First-principles data

Within HSE06, V,N-codoped monoclinic HfO2 (P21/c) with V on 6.25% of cation sites and N on 3.12% of anion sites (zero stress, one Hf30V2O62N2 special quasirandom structure (SQS)) is found to have a mean static dielectric constant at fixed strain of 17.9, a lowest eigenvalue of the clamped static dielectric tensor of 15.7, an intermediate principal static dielectric constant (strain-clamped) of 18.9 and a greatest principal value of the static relative permittivity tensor at zero strain change of 19.2.
HfO2 in the tetragonal P42/nmc structure with Mg replacing 9.38% of the cations, charge-balanced by vacancies on 4.69% of the O sites (zero stress, one Hf29Mg3O61 special quasirandom structure (SQS)) was studied in r²SCAN+rVV10 (remark: this method missed its lab check; the tetragonal cell is distorted, and is tetragonal only on average; nearer to cubic than to tetragonal), where its mean static dielectric constant at fixed strain equals 25.5, its lowest eigenvalue of the clamped static dielectric tensor equals 23.5, its intermediate principal static dielectric constant (strain-clamped) equals 24.1 and its greatest principal value of the static relative permittivity tensor at zero strain change equals 28.9.
Ca-doped polar orthorhombic ZrO2 (Pca2₁) with Ca on 3.12% of cation sites and charge-compensating vacancies on 1.56% of O sites ((001) film, -3% biaxial strain, one Zr31CaO63 SQS) was studied in LDA (remark: not checked against measurements), where its mean static dielectric constant at fixed strain equals 23.8, its low-frequency dielectric constant along the growth direction at constant strain equals 28.4, its mean high-frequency relative permittivity equals 5.44, its κ along the long axis a (static, fixed strain) equals 19.6, its constant-strain static dielectric constant, b-axis component equals 23.6 and its static k value along the polar c axis at fixed strain equals 28.4.
tetragonal (P42/nmc) HfO2 with Y on 12.5% of the cation sites and compensating vacancies on 3.12% of the O sites, with the dopants clustered on neighbouring sites (Hf28Y4O62 supercell, zero stress) was studied in HSE06 (remark: the same calculation in r2SCAN+rVV10 missed its lab check; the tetragonal cell is distorted, and is tetragonal only on average; the cell is held, and may deform if free; linear only in small fields; functionals disagree widely), where its mean static dielectric constant at fixed strain equals 29.8, its lowest eigenvalue of the clamped static dielectric tensor equals 19.8, its intermediate principal static dielectric constant (strain-clamped) equals 30.8 and its greatest principal value of the static relative permittivity tensor at zero strain change equals 38.8.
Hf0.5Zr0.5O2 in the tetragonal P42/nmc structure with Gd replacing 12.5% of the cations, charge-balanced by vacancies on 3.12% of the O sites (on a (001) polar-phase template at +2% epitaxial strain, in its own energetically favored orientation, one Hf14Zr14Gd4O62 quasirandom configuration) was studied in r2SCAN (remark: the same calculation in r2SCAN+rVV10 missed its lab check; the tetragonal cell is distorted, and is tetragonal only on average), where its mean static dielectric constant at fixed strain equals 30.6, its static permittivity normal to the film at fixed strain, with its fourfold axis in the film's plane equals 32.8, its lowest eigenvalue of the clamped static dielectric tensor equals 24.1, its intermediate principal static dielectric constant (strain-clamped) equals 30.8 and its greatest principal value of the static relative permittivity tensor at zero strain change equals 36.9.
Within LDA, tetragonal (P42/nmc) ZrO2 doped with 6.25 at.% Ce (cation basis) (on a (001) polar-phase template at +2% epitaxial strain, in its own energetically favored orientation, one Zr30Ce2O64 quasirandom configuration) (remark: the same calculation in r2SCAN+rVV10 missed its lab check; the tetragonal cell is distorted, and is tetragonal only on average) is found to have a mean static dielectric constant at fixed strain of 19.3, a static permittivity normal to the film at fixed strain, with its fourfold axis in the film's plane of 20.8, a lowest eigenvalue of the clamped static dielectric tensor of 16.0, an intermediate principal static dielectric constant (strain-clamped) of 20.7 and a greatest principal value of the static relative permittivity tensor at zero strain change of 21.3.
polar orthorhombic (Pca21) HfO2 with Ba on 3.12% of the cation sites and compensating vacancies on 1.56% of the O sites ((001) film at -3% biaxial strain, one quasi-random Hf31BaO63 cell) was studied in r2SCAN (remark: not checked against measurements), where its mean static dielectric constant at fixed strain equals 19.8, its low-frequency dielectric constant along the growth direction at constant strain equals 21.9, its mean high-frequency relative permittivity equals 4.72, its κ along the long axis a (static, fixed strain) equals 17.7, its constant-strain static dielectric constant, b-axis component equals 19.9 and its static k value along the polar c axis at fixed strain equals 21.9.
Within r2SCAN, polar orthorhombic (Pca21) HfO2 with Y on 12.5% of the cation sites and F on 6.25% of the anion sites (zero stress, one Hf28Y4O60F4 special quasirandom structure (SQS)) is found to have a mean static dielectric constant at fixed strain of 20.7, a κ along the long axis a (static, fixed strain) of 18.8, a constant-strain static dielectric constant, b-axis component of 21.6 and a static k value along the polar c axis at fixed strain of 21.6.
Within PBEsol, tetragonal (P42/nmc) ZrO2 with Lu on 12.5% of the cation sites and Nb on 12.5% of the cation sites (stress-free, one quasi-random Zr24Lu4Nb4O64 cell) (remark: the same calculation in r2SCAN+rVV10 missed its lab check) is found to have a mean static dielectric constant at fixed strain of 39.6, a lowest eigenvalue of the clamped static dielectric tensor of 23.8, an intermediate principal static dielectric constant (strain-clamped) of 44.4 and a greatest principal value of the static relative permittivity tensor at zero strain change of 50.8.
a superlattice of alternating (110) layers of perovskite SrTiO3 and SrHfO3 (1 and 1 cation planes in turn, stress-free, space group P21, pseudocubic axes a ≤ b, single domain at 0 K and fixed strain) was studied in LDA (remark: the same calculation in r2SCAN+rVV10 missed its lab check; the cell is polar, so this may be a frozen ferroelectric's response; omits the quantum motion that keeps real SrTiO3 non-polar), where its directionally averaged static relative permittivity εr equals 38.6, its out-of-plane static relative permittivity equals 50.7, its εa(0) equals 46.7, its static permittivity in the b direction equals 43.3 and its static permittivity εc equals 26.0.
Within r²SCAN+rVV10, tetragonal (P42/nmc) Hf0.5Zr0.5O2 with Sr on 3.12% of the cation sites and compensating vacancies on 1.56% of the O sites (clamped to the polar phase's (001) plane at -3% biaxial strain, in its own lowest orientation, one quasi-random Zr16Hf15SrO63 cell) (remark: this method missed its lab check) is found to have a mean static dielectric constant at fixed strain of 46.4, a static εzz at fixed strain (z along both the film normal and the fourfold axis) of 20.3, a lowest eigenvalue of the clamped static dielectric tensor of 20.0, an intermediate principal static dielectric constant (strain-clamped) of 50.0 and a greatest principal value of the static relative permittivity tensor at zero strain change of 69.3.
Within HSE06, polar orthorhombic (Pca21) Hf0.5Zr0.5O2 with Dy on 6.25% of the cation sites and compensating vacancies on 1.56% of the O sites (stress-free, one quasi-random Hf15Zr15Dy2O63 cell) is found to have a mean static dielectric constant at fixed strain of 22.8, a κ along the long axis a (static, fixed strain) of 19.7, a constant-strain static dielectric constant, b-axis component of 24.0 and a static k value along the polar c axis at fixed strain of 24.7.
Within r2SCAN, m-ZrO2 (P21/c) with Si on 6.25% of cation sites, dopants filling adjacent cation planes in turn normal to the polar-phase b axis (Zr30Si2O64 supercell, zero stress) (remark: the monoclinic phase is strongly distorted) is found to have a mean static dielectric constant at fixed strain of 19.3, a lowest eigenvalue of the clamped static dielectric tensor of 16.2, an intermediate principal static dielectric constant (strain-clamped) of 19.7 and a greatest principal value of the static relative permittivity tensor at zero strain change of 21.9.
Within r²SCAN+rVV10, monoclinic (P21/c) HfO2 with Si on 6.25% of the cation sites and Ce on 6.25% of the cation sites (stress-free, one quasi-random Hf28Si2Ce2O64 cell) is found to have a mean static dielectric constant at fixed strain of 18.2, a lowest eigenvalue of the clamped static dielectric tensor of 15.7, an intermediate principal static dielectric constant (strain-clamped) of 18.1 and a greatest principal value of the static relative permittivity tensor at zero strain change of 20.7.
Within r²SCAN+rVV10 with PBEsol's Born charges and ε∞, Dy-doped rutile TiO2 with 2 Dy replacing Ti and 1 O vacancy per 16 formula units (energetically most favorable arrangement found, no external stress, P1 space group, axes of the rutile parent cell with a ≤ b, single-domain fixed-cell response at 0 K) (remark: this method missed its lab check; the rutile cell is partly reconstructed; the rutile cell can't hold a distortion that may lower it; the cell is polar, so this may be a frozen ferroelectric's response; undoped rutile TiO2 comes out much too soft) is found to have a directionally averaged static relative permittivity εr of 83.7, an εa(0) of 67.8, a static permittivity in the b direction of 62.6 and a static permittivity εc of 121.
Within HSE06, ZrO2:(Zn,W) in the polar Pca2₁ phase, on 3.12% and 3.12% of cation sites respectively (zero stress, one Zr30ZnWO64 special quasirandom structure (SQS)) is found to have a mean static dielectric constant at fixed strain of 26.4, a κ along the long axis a (static, fixed strain) of 21.7, a constant-strain static dielectric constant, b-axis component of 28.4 and a static k value along the polar c axis at fixed strain of 29.2.
Within r²SCAN+rVV10, t-phase HfO2 (space group P42/nmc) with 9.38 cation% La and 9.38 cation% P (zero stress, one Hf26La3P3O64 special quasirandom structure (SQS)) (remark: this method missed its lab check; the tetragonal cell is distorted, and is tetragonal only on average) is found to have a mean static dielectric constant at fixed strain of 30.2, a lowest eigenvalue of the clamped static dielectric tensor of 24.4, an intermediate principal static dielectric constant (strain-clamped) of 29.0 and a greatest principal value of the static relative permittivity tensor at zero strain change of 37.1.
Within r2SCAN, vacancy-compensated Bi-doped HfO2 (monoclinic, P21/c) with 6.25% Bi on cation sites and 1.56% vacancies on O sites (zero stress, one Hf30Bi2O63 special quasirandom structure (SQS)) is found to have a mean static dielectric constant at fixed strain of 18.5, a lowest eigenvalue of the clamped static dielectric tensor of 15.6, an intermediate principal static dielectric constant (strain-clamped) of 19.5 and a greatest principal value of the static relative permittivity tensor at zero strain change of 20.6.
Within PBEsol, tetragonal (P42/nmc) ZrO2 with La on 6.25% of the cation sites, compensating vacancies on 1.56% of the O sites and uncompensated vacancies on 3.12% of the O sites (stress-free, one quasi-random Zr30La2O61 cell) (remark: the same calculation in r2SCAN+rVV10 missed its lab check) is found to have a mean static dielectric constant at fixed strain of 50.1, a lowest eigenvalue of the clamped static dielectric tensor of 23.0, an intermediate principal static dielectric constant (strain-clamped) of 50.7 and a greatest principal value of the static relative permittivity tensor at zero strain change of 76.6.
tetragonal (P42/nmc) ZrO2 with Er on 6.25% of the cation sites and compensating vacancies on 1.56% of the O sites (clamped to the polar phase's (001) plane at +2% biaxial strain, in its own lowest orientation, one quasi-random Zr30Er2O63 cell) was studied in r2SCAN (remark: the same calculation in r2SCAN+rVV10 missed its lab check; the tetragonal cell is distorted, and is tetragonal only on average), where its mean static dielectric constant at fixed strain equals 32.8, its static permittivity normal to the film at fixed strain, with its fourfold axis in the film's plane equals 32.6, its lowest eigenvalue of the clamped static dielectric tensor equals 18.4, its intermediate principal static dielectric constant (strain-clamped) equals 31.6 and its greatest principal value of the static relative permittivity tensor at zero strain change equals 48.4.
(Al, Ta) co-doped rutile TiO2 with 1 Al and 1 Ta on Ti sites in 8 formula units (configuration: lowest energy found, film: (110) pseudomorphic on IrO2, space group: Cm, axes: ideal rutile with a ≤ b, single domain, 0 K, fixed strain) was studied in LDA (remark: the same calculation in r2SCAN+rVV10 missed its lab check; for one orientation of the dopants; the cell is polar, so this may be a frozen ferroelectric's response; undoped rutile TiO2 comes out much too soft), where its directionally averaged static relative permittivity εr equals 163, its static k value in the film thickness direction equals 94.1, its εa(0) equals 156, its static permittivity in the b direction equals 156 and its static permittivity εc equals 176.
monoclinic (P21/c) ZrO2 with Sr on 3.12% of the cation sites and compensating vacancies on 1.56% of the O sites (clamped to the polar phase's (001) plane at -2% biaxial strain, in its own lowest orientation, one quasi-random Zr31SrO63 cell) was studied in r²SCAN+rVV10 (remark: not checked against measurements), where its mean static dielectric constant at fixed strain equals 19.0, its ε⊥ at constant strain (long axis ∥ film normal, twofold axis in the film plane) equals 16.4, its mean high-frequency relative permittivity equals 4.87, its lowest eigenvalue of the clamped static dielectric tensor equals 16.1, its intermediate principal static dielectric constant (strain-clamped) equals 20.0 and its greatest principal value of the static relative permittivity tensor at zero strain change equals 20.8.
Sm-doped polar orthorhombic HfO2 (Pca2₁) with Sm on 18.8% of cation sites and charge-compensating vacancies on 4.69% of O sites (zero stress, one Hf26Sm6O61 special quasirandom structure (SQS)) was studied in r2SCAN (remark: the polar phase is strongly distorted), where its mean static dielectric constant at fixed strain equals 24.9, its κ along the long axis a (static, fixed strain) equals 21.7, its constant-strain static dielectric constant, b-axis component equals 24.7 and its static k value along the polar c axis at fixed strain equals 28.3.
the noncentrosymmetric orthorhombic Pca2₁ polymorph of HfO2 ((011)-oriented film, +2% biaxial strain) was studied in r²SCAN+rVV10 (remark: not checked against measurements), where its mean static dielectric constant at fixed strain equals 23.1, its low-frequency dielectric constant along the growth direction at constant strain equals 23.3, its mean high-frequency relative permittivity equals 4.72, its κ along the long axis a (static, fixed strain) equals 20.2, its constant-strain static dielectric constant, b-axis component equals 24.8 and its static k value along the polar c axis at fixed strain equals 24.4.
vacancy-compensated Ni-doped HfO2 (monoclinic, P21/c) with 3.12% Ni on cation sites and 1.56% vacancies on O sites (zero stress, one Hf31NiO63 special quasirandom structure (SQS)) was studied in PBEsol, where its mean static dielectric constant at fixed strain equals 19.7, its lowest eigenvalue of the clamped static dielectric tensor equals 15.1, its intermediate principal static dielectric constant (strain-clamped) equals 20.3 and its greatest principal value of the static relative permittivity tensor at zero strain change equals 23.7.
Within PBEsol, P21/c Hf0.5Zr0.5O2 with 12.5% of the cations replaced by Al and 12.5% by Ta (zero stress, one Hf12Zr12Al4Ta4O64 special quasirandom structure (SQS)) is found to have a mean static dielectric constant at fixed strain of 20.2, a lowest eigenvalue of the clamped static dielectric tensor of 16.9, an intermediate principal static dielectric constant (strain-clamped) of 21.0 and a greatest principal value of the static relative permittivity tensor at zero strain change of 22.7.
Within HSE06, polar o-phase HfO2 (Pca2_1) doped with Sc on 6.25% of cation sites, with 1.56% of the O sites vacant for charge compensation and a further 1.56% vacant uncompensated (zero stress, one Hf30Sc2O62 special quasirandom structure (SQS)) (remark: not checked against measurements) is found to have a mean static dielectric constant at fixed strain of 20.7, a mean high-frequency relative permittivity of 4.52, a κ along the long axis a (static, fixed strain) of 18.2, a constant-strain static dielectric constant, b-axis component of 22.0 and a static k value along the polar c axis at fixed strain of 22.0.
P21/c Hf0.5Zr0.5O2 with 3.12% of the cations replaced by Gd and 3.12% by Ta (zero stress, one Hf15Zr15GdTaO64 special quasirandom structure (SQS)) was studied in PBEsol, where its mean static dielectric constant at fixed strain equals 19.7, its lowest eigenvalue of the clamped static dielectric tensor equals 16.1, its intermediate principal static dielectric constant (strain-clamped) equals 20.5 and its greatest principal value of the static relative permittivity tensor at zero strain change equals 22.6.
P21/c ZrO2 with 3.12% of the cations replaced by Ga and 3.12% by Nb (zero stress, one Zr30GaNbO64 special quasirandom structure (SQS)) was studied in r²SCAN+rVV10, where its mean static dielectric constant at fixed strain equals 20.3, its lowest eigenvalue of the clamped static dielectric tensor equals 16.5, its intermediate principal static dielectric constant (strain-clamped) equals 21.3 and its greatest principal value of the static relative permittivity tensor at zero strain change equals 23.0.
Dy-doped polar orthorhombic ZrO2 (Pca2₁) with Dy on 18.8% of cation sites and charge-compensating vacancies on 4.69% of O sites (zero stress, one Zr26Dy6O61 special quasirandom structure (SQS)) was studied in r2SCAN (remark: the polar phase is strongly distorted; a more distorted form of the stress-free polar phase is lower), where its mean static dielectric constant at fixed strain equals 28.6, its κ along the long axis a (static, fixed strain) equals 23.3, its constant-strain static dielectric constant, b-axis component equals 27.3 and its static k value along the polar c axis at fixed strain equals 35.1.
Within r²SCAN+rVV10, P42/nmc ZrO2 containing 1.56% uncompensated V_O per O site (coherent with the polar phase's (111) plane at +2% biaxial strain, in its own energetically preferred orientation, Zr32O63 simulation cell) (remark: this method missed its lab check; functionals disagree widely) is found to have a mean static dielectric constant at fixed strain of 69.2, an out-of-plane static permittivity at fixed strain, fourfold axis about 55° from the film normal of 31.8, a lowest eigenvalue of the clamped static dielectric tensor of 17.8, an intermediate principal static dielectric constant (strain-clamped) of 41.9 and a greatest principal value of the static relative permittivity tensor at zero strain change of 147.8.
Within r2SCAN, ZrO2:(La,Nb) in the polar Pca2₁ phase, on 6.25% and 6.25% of cation sites respectively (zero stress, one Zr28La2Nb2O64 special quasirandom structure (SQS)) is found to have a mean static dielectric constant at fixed strain of 28.8, a κ along the long axis a (static, fixed strain) of 23.5, a constant-strain static dielectric constant, b-axis component of 31.4 and a static k value along the polar c axis at fixed strain of 31.6.